DFT results

DFT-LDA run on intermetallic FePt3 (space group I4/mmm), (001)-plane biaxial strain: -1.5% finished: net moment = 0.9 μB per atom [measured: unstrained FePt3 (disordered fcc, Fm-3m): saturation moment per atom 1 μB (disordered by cold working, low temperature)]
HSE06 hybrid DFT run on intermetallic CoNi3 (space group P-6m2), (0001)-plane biaxial strain: +1% finished: net moment = 1.1 μB per atom [measured: unstrained CoNi3 (Fm-3m): saturation moment per atom 0.9 μB (extrapolated to 0 K and infinite field, magnetic induction)]
r2SCAN meta-GGA run on lanthanum iron gallium carbide (La2FeGaC) (space group P4/mmm), with the lattice vectors of Sc2FeGaC finished: net moment = 0.1 μB per atom
optB88-vdW run on intermetallic Nb6Cu7 (space group R-3m), with the lattice vectors of Nb6Pt7 finished: net moment = 0.1 μB per atom
mBEEF run on Er2CCl2 (space group P-3m1) finished: net moment = 1.2 μB per atom
DFT (PBEsol) run on intermetallic Co5Cu3 (space group R-3m), (0001)-plane biaxial strain: +1.5% finished: net moment = 1.1 μB per atom
HSEsol run on Zr4FeN2 (space group Cmcm), spins alternating (001) planes finished: net moment = 0.0 μB per atom
DFT (PBEsol) run on copper tungsten oxide (Cu2WO5) (space group C2/m) finished: net moment = 0.0 μB per atom
optB88-vdW+U run on calcium chromium fluoride (CaCrF6) (space group R-3m) finished: net moment = 0.2 μB per atom
rMS-RPBEl run on erbium copper oxide (Er2CuO4) (space group I4/mmm) finished: net moment = 0.8 μB per atom
r2SCAN meta-GGA run on intermetallic CuPt4Ni3 (space group I4/mmm) finished: net moment = 0.5 μB per atom
HSE06 hybrid DFT run on chromium selenide (Cr7Se8) (space group C2/m) finished: net moment = 1.7 μB per atom
DFT (PBEsol) run on Co3Ni (space group P4/mmm) finished: net moment = 1.4 μB per atom
r2SCAN meta-GGA run on manganese nickel silicide (MnNiSi) (space group P63/mmc) finished: net moment = 1.2 μB per atom [measured: MnNiSi (orthorhombic Co2P type, Pnma): saturation moment per atom 0.837 μB (powder, Faraday method)]
PBEsol+SOC run on intermetallic VNi (space group Pm-3m) finished: net moment = 0.6 μB per atom
r2SCAN meta-GGA run on barium strontium iron oxide (BaSrFe4O8) (space group P-31m) (remark: not the ground state) finished: net moment = 1.4 μB per atom
r2SCAN meta-GGA run on intermetallic FeGaIn (space group Pmmm), ferromagnetic order finished: net moment = 0.6 μB per atom
r2SCAN meta-GGA run on gadolinium palladium oxide (Gd4PdO7) (space group C2/m) finished: net moment = 2.3 μB per atom
TM run on intermetallic MnCo3Al2Ga2 (space group P4/mmm), P4/mmm atomic arrangement with 17% mixed pairs finished: net moment = 0.3 μB per atom
DFT (PBEsol) run on intermetallic CoNi5 (space group P2/m), (100)-plane biaxial strain: +1% finished: net moment = 0.8 μB per atom
DFT-LDA run on Ag2CoSnS4 (space group I-4) finished: net moment = 0.0 μB per atom
BLYP+SOC run on PuRhAl (space group P-62m) (remark: not the ground state) finished: net moment = 1.5 μB per atom
HSE12 run on plutonium germanide (PuGe) (space group Pnma), +1.5% biaxial (100) strain at constant perpendicular cell length finished: net moment = 2.9 μB per atom
r2SCAN meta-GGA run on intermetallic YMn2Co2 (space group I4/mmm), (110)-plane biaxial strain: +0.5% (remark: doubtful) finished: net moment = 0.0 μB per atom